Computed values

According to PBE0, cubic RbCdF3 (space group Pm-3m) has a formation energy per atom of -2.57 eV per atom.

At the r2SCAN+U level, NaNi2SbO6 (space group C2/m) shows a V/N of 12.7 Å³/atom.